Computed values

According to r2SCAN meta-GGA, an O atom (bonded to 3 Ga; 3.78 Å from the defect) at interstitial H (charge +1; as a hydroxyl; nearest metals Ga at 2.4 Å, In at 2.7 Å, Ga at 2.8 Å, Zn at 2.9 Å and In at 3.5 Å) in amorphous InGaZnO4 of low density (5.53 g/cm³) (remark: such values missed their lab check; a learned potential made the glass) has an electric quadrupole coupling constant C_Q of the O-17 nucleus of 4.58 MHz and a η (EFG) of 0.37.